Formula  Symmetry  Functional  Remark  Result
ZrVO4  P2/c  r2SCAN+rVV10  -  electron mass in the heaviest direction 3.51 mₑ; hole mass in the heaviest direction 3.60 mₑ
n = 3 Ruddlesden–Popper Ti3Sr4O10  -  DFT (r2SCAN)  or more  electron mass in the heaviest direction 50 mₑ